First-principles data

HSE06 run on Y-doped m-HfO₂ (P21/c), 12.5 cat% Y, with 3.12% compensating O vacancies, zero external stress, random alloy modelled by one Hf₂₈Y₄O₆₂ SQS (remark: not checked against measurements) finished: calculated band gap (counting any defect levels) = 5.3 eV
HSE06 run on B4 ZnO, oxygen–zinc divacancy, charge +1, spin 1/2, about C1 symmetry, nucleus: Zn with 4 O at 1.93 to 2.00 Å, 2.0 Å from the atom with the most spin, the lower in isotropic coupling's size of 2 such finished: quadrupole coupling eQVzz/h of ⁶⁷Zn = 17.4 MHz, field-gradient asymmetry η = 0.48, net spin on the atom (in its Voronoi cell) = 0.005 electrons, net s spin on the atom (in its PAW sphere) = -0.004 electrons, net p spin on the atom (in its PAW sphere) = -0.006 electrons, net d spin on the atom (in its PAW sphere) = 0.015 electrons